Calculated properties

When SrVCoP2 in I-4m2 is calculated with r2SCAN, the DOS near EF (about ±0.2 eV) is 0.610 states/eV per atom, the spin polarisation near the Fermi level is -20.98 % and the highest spin moment of any atom is 1.245 μB.
When the neutral point defect Vac_Zn (next to 1 Ca, 6 Co and 7 Zn) in Zn₇Co₅Ca in C2, monoclinic (26-atom supercell, elemental reference states) is calculated with PET-OMat-S (machine-learned potential), the E_form is 1.40 eV.
When a free-standing 2D crystal of germanium diiodide in R-3m, rhombohedral (1-layer slab) is calculated with rVV10, the IP is 6.09 eV.
We ran rev-vdW-DF2 on Pb₄Sr₂O₄Br₃Cl in P1, triclinic and found that its mean atomic volume is 25.5 Å^3/atom.
When the (010) surface of ScNiGe in Pnma (4.0 Å film) is calculated with HSE06, the calculated band gap is 0.34 eV.
We ran PBEsol on a (100)-oriented Zr₃GeO surface in Cmcm, orthorhombic (film 7.0 angstroms in thickness) and found that its E_vac − EF is 3.21 eV.
We ran LDA on a neutral Li interstitial in Ge2Si3 in I41 (40-atom cell) and found that its calculated largest gap near EF is 0.417 eV and its calculated HOMO-LUMO energy gap ΔEHL is 0.000 eV.
We ran HSE06 on the (10-10) surface of Sc4RhAu2Ag in R-3m (4.1 Å film) (remark: doubtful: it includes the strain energy of another functional's geometry) and found that its E_surf is 1.37 J m-2.
We ran HSEsol on In₃Ti₂ in P4/m, tetragonal and found that its DOS near EF (about ±0.2 eV) is 0.449 states/eV per atom.
When a (001)-oriented CuPd₂Pt surface in Cmcm, orthorhombic (film 5.7 angstroms in thickness) is calculated with PBEsol, the calculated band gap is 0.00 eV.
When the neutral point defect Vac_Al in AlPd₅Pt₂ in Pbam, orthorhombic (cell size N_atoms = 32) is calculated with SCAN+rVV10, the DOS near EF (about ±0.4 eV) is 1.061 states/eV per atom.
We ran optB88-vdW on the neutral point defect Vac_Ir in Ir₂Sr₂O₇ in Fd-3m, cubic (cell size N_atoms = 44) and found that its DOS near EF (about ±0.4 eV) is 0.702 states/eV per atom, its spin polarisation near the Fermi level is 13.03 %, its total magnetization of the cell is 4.225 μB and its highest spin moment of any atom is 0.569 μB.
When MoAl₂O₆ in P4₂/mnm, tetragonal is calculated with HSE06, the mean atomic volume is 9.5 Å^3/atom.
When a (110)-oriented Zn₄Sc₅La surface in P4/mmm, tetragonal (film 7.0 angstroms in thickness) is calculated with HSE06, the calculated band gap is 0.00 eV.
We ran r2SCAN on the point defect As_O (site 2 of 7) in magnesium pyrovanadate in P-1, triclinic (7.14% As substitution) and found that its a-axis lattice constant is 4.854 angstrom, its lattice parameter b is 5.548 angstrom, its lattice parameter c is 11.41 angstrom, its mean nearest-neighbor distance dNN of the dopant site is 1.906 angstrom and its relative change in volume per atom is 9.365 %.
We ran HSE06 on Ga₄Au₂YCa in Amm2, orthorhombic and found that its DOS near EF (about ±0.4 eV) is 0.215 states/eV per atom.
When Al₂CuRu₃ in P-3m1, trigonal is calculated with TM (remark: doubtful: it includes the strain energy of another functional's geometry), the formation energy from the elements is -0.27 eV atom⁻¹.
We ran r2SCAN on the neutral point defect Vac_Ni in ZnNi₄Sc in F-43m, cubic (cell size N_atoms = 24) and found that its average outward movement of the atoms coordinating the defect site is -0.033 angstrom and its largest host-atom relaxation distance is 0.046 angstrom.
We ran HSE06 on BiPb₂ScO₆ in P2₁/c, monoclinic and found that its calculated largest gap near EF is 2.477 eV and its calculated HOMO-LUMO energy gap ΔEHL is 2.477 eV.
We ran r2SCAN on Sn₂Au₅Pd₃Sr₄Ge₆ in Fmm2, orthorhombic and found that its mean nearest-neighbour (NN) distance of gold for a coordination number of 4 is 2.662 angstrom.
We ran PBEsol on a neutral H interstitial in BaIrGaO6 in P312 (27-atom cell) and found that its DOS near EF (about ±0.4 eV) is 0.617 states/eV per atom.
When a (11-20)-oriented NiCaSi₂ surface in P6₃/mmc, hexagonal (film 3.8 angstroms in thickness) is calculated with r2SCAN, the DOS near EF (about ±0.2 eV) is 0.710 states/eV per atom.
We ran r2SCAN on Sc5Ag4In in P4/mmm and found that its a-axis lattice constant is 3.431 angstrom, its lattice parameter c is 17.37 angstrom, its crystallographic density Dx is 6.264 g/cm³, its average nearest-neighbor distance is 2.966 angstrom and its minimum interatomic distance is 2.946 angstrom.
When the neutral point defect Vac_Mg in a sheet of Sn₃MgO₄ (cell size N_atoms = 32) is calculated with LDA (remark: doubtful), the E_vac − E_CBM is 4.87 eV.
We ran r2SCAN+rVV10 on PbZnSe2 in P63mc and found that its a-axis lattice constant is 4.040 angstrom and its lattice parameter c is 15.26 angstrom.
We ran LDA on TlLiKSb in R3m, rhombohedral and found that its calculated band gap is 0.26 eV.
When a (110)-oriented AlMn₅Nb₄ surface in P4/mmm, tetragonal (film 8.6 angstroms in thickness) is calculated with r2SCAN (remark: doubtful), the E_vac − EF is 4.40 eV.
We ran r2SCAN on the point defect Cd_Nb in A15 IrNb₃ (substituted fraction x = 1/24) and found that its DOS near EF (about ±0.4 eV) is 0.652 states/eV per atom.
When a slab model of the (010) surface of NbZr₃Hf (thickness ≈ 14 Å, indices referred to the ordered cell, Sc substituted for the outermost Zr) is calculated with PBEsol, the average nearest-neighbor distance is 2.849 angstrom, the separation of the outermost nuclei along the surface normal is 13.49 angstrom and the dNN between a substituted site and the rest of the film is 2.800 angstrom.
We ran LAK on the point defect In_Ti in AlB2-type titanium diboride (substituted fraction x = 1/8) (remark: doubtful: it includes the strain energy of another functional's geometry) and found that its substitution energy E_sub is 6.71 eV.
When Zr4SO3H4Br4 in R3m is calculated with HSE06+D3, the hole conductivity effective mass (directional harmonic mean) is 1.742 m₀ and the E_mix (ref. ZrSHBr and ZrOHBr, both R3m) is 8.387 meV atom⁻¹.
We ran r2SCAN+D4+SOC on the neutral point defect P_Be in BeSr₂P₂ in Cmc2₁, orthorhombic (30-atom supercell, elemental reference states) (remark: doubtful: it includes the strain energy of another functional's geometry) and found that its E_form is 1.02 eV.